Calculated properties

Within HISS, the point defect Al_i in AlN (spin-polarized, total moment 0 μB at charge state +1 and 1 μB at charge state 0) (remark: such barriers missed their lab check, and real ones can be far lower) is found to have a classical capture barrier from the configuration-coordinate curves (electron capture at charge +1) of 0.00 eV and a Marcus capture barrier (electron capture at charge +1) of 0.00 eV.
Within r2SCAN+rVV10//rev-vdW-DF2, the reaction chd* → cyclo[CH2CHCHCHCHCH]* + H* on Ru(0001) precovered with 3.1 Me-amd per nm² (1.59 nm² cell, Me-amd: N,N'-dimethylacetamidinate, chd: 1,3-cyclohexadiene) (remark: the same calculation in rev-vdW-DF2 missed its lab check on clean surfaces' barriers; it binds differently on the clean surface; the clean surface's cell may differ in width) is found to have an energy of the transition state less that on the clean surface, both relative to the gas of 2.56 eV.